Calculated properties

EAM (force field) predicts that the (100) AuCu8 surface (I4/mmm) (11.6 Å film) has a surface energy γ of 1.6 J m-2.
Stillinger-Weber (force field) predicts that the (100) surface of Hg3SSe2 (Cmc21) (6.4 Å film) has a surface energy γ of 0.5 J m-2.
r2SCAN predicts that the (100) CrB-type NbB surface (Cmcm) (9.8 Å film) has a surface energy γ of 4.0 J m-2.
r2SCAN predicts that the (010) surface of Ag2NiGaF8 (Cmmm) (3.7 Å film) has a surface energy γ of 0.2 J m-2.
HISS predicts that the (001) Ni5GeAs2 surface (Immm) (5.6 Å film) (remark: doubtful: it includes the strain energy of another functional's geometry) has a surface energy γ of 1.4 J m-2.
MS-B86bl predicts that the (010) surface of SnSeTe (Pnma) (6.0 Å film) (remark: doubtful: it includes the strain energy of another functional's geometry) has a surface energy γ of 0.2 J m-2.
r2SCAN gives the (11-20) surface of Ti2GaC (R3m) (7.6 Å film) a surface energy γ of 2.4 J m-2.
HSE06 gives the (001) surface of Pt5B2 (C2/c) (11.4 Å film) (remark: doubtful: it includes the strain energy of another functional's geometry) a surface energy γ of 1.8 J m-2.
HSE06 gives the (100) CeOsSi3 surface (I4mm) (8.3 Å film) (remark: doubtful: it includes the strain energy of another functional's geometry) a surface energy γ of 1.7 J m-2.
GAM predicts that the (11-20) LaZnSi surface (P-6m2) (23.0 Å film) (remark: doubtful: it includes the strain energy of another functional's geometry) has a surface energy γ of 1.1 J m-2.
PET-OMAD-S (machine-learned potential) gives the (10-10) Hf6Sn2Ge surface (P-62m) (6.5 Å film) a surface energy γ of 1.7 J m-2.
HSEsol gives the (100) surface of Mg2Zn2Al (P4/mbm) (6.6 Å film) (remark: doubtful: it includes the strain energy of another functional's geometry) a surface energy γ of 1.1 J m-2.
PBEsol gives the (100) surface of NbW2 (Cmmm) (6.4 Å film) a surface energy γ of 4.0 J m-2.
EAM (force field) predicts that the (001) Co2Cu2Al surface (I4/mmm) (7.1 Å film) has a surface energy γ of 1.6 J m-2.
PBEsol predicts that the (100) HfZr2Cr2N5 surface (C2/m) (10.4 Å film) has a surface energy γ of 1.8 J m-2.
PBEsol predicts that the (010) Co3PdNi6 surface (P21/m) (3.5 Å film) has a surface energy γ of 2.5 J m-2.
r2SCAN gives the (100) K2SnBr4 surface (C2/m) (18.6 Å film) a surface energy γ of 0.2 J m-2.
r2SCAN predicts that the (11-20) HfTaSi2C4 surface (P3m1) (4.9 Å film) has a surface energy γ of 2.0 J m-2.
r2SCAN+rVV10 predicts that the (0001) CdO surface (P63/mmc) (7.1 Å film) has a surface energy γ of 0.8 J m-2. In the lab, CdO (Fm-3m) shows a mean surface energy of 0.5 J/m² (rough surface enthalpy from heat of dissolution of powder, heat of solution calorimetry).
GAM gives the (10-10) Y3NiAl3Ge2 surface (P-62m) (17.9 Å film) a surface energy γ of 1.3 J m-2.
r2SCAN predicts that the (001) TiNi4P2 surface (P42/mnm) (7.0 Å film) has a surface energy γ of 2.1 J m-2.
PBEsol gives the (11-20) InBSb2 surface (P3m1) (6.1 Å film) a surface energy γ of 0.1 J m-2.
r2SCAN predicts that the (010) AgH3NBr surface (P21/m) (8.9 Å film) has a surface energy γ of 0.1 J m-2.
HSE06 predicts that the (001) BaMgS2 surface (Pmmn) (9.4 Å film) has a surface energy γ of 0.4 J m-2.